Computed values

Formula & Space group & Functional & Result \\
\hline
tetragonal K3OBr & P4/mbm & HISS & theoretical smallest direct gap 2.777 eV \\
cubic SnFeRuZr & P-43m & PET-OMat-S (machine-learned potential) & volume 16.1 Å³ per atom \\